Calculated properties

r²SCAN predicts that an O atom (of a hydroxyl; neighbours Ga at 1.97 Å (which has 4 O), In at 2.19 Å (6 O); H at 0.969 Å; 0.97 Å from the defect) at interstitial H (charge -1; as a hydroxyl; nearest metals Ga at 2.4 Å, Ga at 2.5 Å, Zn at 2.5 Å, Ga at 2.8 Å and In at 2.8 Å) in a-InGaZnO₄ (cooling rate 3 K/ps) (remark: not checked against measurements; a learned potential made the glass; the structure isn't a minimum in HSE06; metals trap two of the electrons, and in HSE06 such forms are almost never as stable as charge +1; includes a lasting rearrangement of the glass; without the cell's charged background, about 0.2 eV higher per unit of positive charge; with the core hole its sign may differ) has an initial-state O 1s core-level binding energy shift relative to the O average in the defect-free film of 0.22 eV and a defect-induced initial-state shift in the O 1s binding energy of the same atom of 0.70 eV.